Calculated properties

| Compound | Space group | Functional | Formation energy from the elements [eV/atom] | experimental value |
|---|---|---|---|---|
| larnite (Ca2SiO4) | - | r²SCAN | -3.31 | formation enthalpy = -538 kcal/mol (β, single crystal, 298 K) |
| monoclinic Nd4Mg7Ge6 | C2/m | r²SCAN | -0.65 | - |
| monoclinic Ni15CoSi8O32 | C2/m | r2SCAN+U | -2.05 | - |
| orthorhombic Sr2PdO3 | Immm | r²SCAN | -2.28 | - |